DFT results

stack of MoSe2, MoSe2 and WSe2 (bottom to top) in AbA CaC BcB stacking, registry given bottom first, anions in caps, strained to a shared lattice constant a by HSE06 on r²SCAN+rVV10 geometries (remark: not checked against measurements) => layer-projected weight of the conduction band minimum (CBM) on layer 2 from the bottom 100 %, layer-projected weight of the conduction band minimum (CBM) on layer 3 from the bottom 0.00 %
few-layer WSe2 (N = 3) with AbA CaC AcA stacking order, site order: bottom to top, uppercase = anion by r²SCAN+rVV10 (remark: not checked against measurements) => layer-projected weight of the conduction band minimum (CBM) on layer 2 from the bottom 51 %, layer-projected weight of the conduction band minimum (CBM) on layer 3 from the bottom 32 %
a 3-layer stack of GaS in AbbA BccB AbbA stacking, sites lettered from the bottom, anions in capitals by rev-vdW-DF2 with spin-orbit coupling (remark: not checked against measurements) => layer-projected weight of the conduction band minimum (CBM) on layer 2 from the bottom 40 %, layer-projected weight of the conduction band minimum (CBM) on layer 3 from the bottom 30 %
3-layer stack of WSi2N4 in AbBcBbA BaAcAaB AbBcBbA stacking, site order: bottom to top, uppercase = anion by r²SCAN+rVV10 (remark: not checked against measurements) => layer-projected weight of the conduction band minimum (CBM) on layer 2 from the bottom 85 %, layer-projected weight of the conduction band minimum (CBM) on layer 3 from the bottom 7 %
a stack of MoS2, MoS2 and WS2 (bottom to top) in AbA CaC AbA stacking, sites lettered from the bottom, anions in capitals, strained to a common lattice by r²SCAN+rVV10 (remark: not checked against measurements) => layer-projected weight of the conduction band minimum (CBM) on layer 2 from the bottom 100 %, layer-projected weight of the conduction band minimum (CBM) on layer 3 from the bottom 0.00 %
3-layer stack of InSe in AbbA CaaC AbbA stacking, site order: bottom to top, uppercase = anion by rev-vdW-DF2 with spin-orbit coupling (remark: not checked against measurements) => layer-projected weight of the conduction band minimum (CBM) on layer 2 from the bottom 34 %, layer-projected weight of the conduction band minimum (CBM) on layer 3 from the bottom 33 %
few-layer WS2 (N = 3, stacking order AbA BcB CbC), site order: bottom to top, uppercase = anion by rev-vdW-DF2 with spin-orbit coupling (remark: not checked against measurements) => layer-projected weight of the conduction band minimum (CBM) on layer 2 from the bottom 45 %, layer-projected weight of the conduction band minimum (CBM) on layer 3 from the bottom 10 %
stack of α-In2Se3-type Ga2Se3 (fourfold side down), α-In2Se3-type Ga2Se3 (fourfold side down) and α-In2Se3-type Ga2Se3 (fourfold side up) (bottom to top) in AbBcA BcCaB CbAaC stacking, site order: bottom to top, uppercase = anion by rev-vdW-DF2 with spin-orbit coupling (remark: not checked against measurements; rough, as the gap is nearly or fully closed) => layer-projected weight of the conduction band minimum (CBM) on layer 2 from the bottom 12 %, layer-projected weight of the conduction band minimum (CBM) on layer 3 from the bottom 3 %
a stack of α-In2Se3-type In2S3 (fourfold side down), α-In2Se3-type In2S3 (fourfold side up) and α-In2Se3-type In2S3 (fourfold side up) (bottom to top) in AbBcA BaCcB CbAaC stacking, sites lettered from the bottom, anions in capitals by HSE06 on r²SCAN+rVV10 geometries (remark: not checked against measurements) => layer-projected weight of the conduction band minimum (CBM) on layer 2 from the bottom 3 %, layer-projected weight of the conduction band minimum (CBM) on layer 3 from the bottom 97 %
a 3-layer stack of α-In2Se3 (fourfold side down) in AbBcA CbBaC AbBcA stacking, sites lettered from the bottom, anions in capitals by r²SCAN+rVV10 (remark: not checked against measurements; rough, as the gap is nearly or fully closed) => layer-projected weight of the conduction band minimum (CBM) on layer 2 from the bottom 0.00 %, layer-projected weight of the conduction band minimum (CBM) on layer 3 from the bottom 100 %
few-layer MoS2 (N = 3) with AbA CaC AcA stacking order, site order: bottom to top, uppercase = anion by r²SCAN+rVV10 (remark: not checked against measurements) => layer-projected weight of the conduction band minimum (CBM) on layer 2 from the bottom 100 %, layer-projected weight of the conduction band minimum (CBM) on layer 3 from the bottom 0.00 %
a 3-layer stack of GaSe in AbbA BccB CbbC stacking, sites lettered from the bottom, anions in capitals by HSE06 on r²SCAN+rVV10 geometries (remark: not checked against measurements) => layer-projected weight of the conduction band minimum (CBM) on layer 2 from the bottom 41 %, layer-projected weight of the conduction band minimum (CBM) on layer 3 from the bottom 28 %